Computed values

r2SCAN+rVV10 predicts that hydroxylated bixbyite In$_2$O$_3$(111) (3.4 bridging OH per nm²) with adsorbed CF$_4$ (coverage 0.56 per nm², intact) has a closest nonbonded contact between adsorbate F and surface In of 2.94 Å and a maximum change in C–F bond length upon adsorption of -0.005 Å.